Computed values

m-HfO2, aluminum-on-hafnium substitution adjacent to an indium-on-hafnium substitution (Al_{Hf}–In_{Hf}), charge -1, spin 1/2, about C1 symmetry, nucleus: Hf with 7 O at 2.04 to 2.25 Å, 6.69 Å from the atom with the most spin by r²SCAN on HSE06 geometries (remark: this charge is never the stable one; the isotropic part lacks core polarization) => ¹⁷⁷Hf Fermi contact hyperfine interaction 1.72 MHz, axial part (A∥ − A_iso)/2 of the ¹⁷⁷Hf hyperfine tensor 0.25 MHz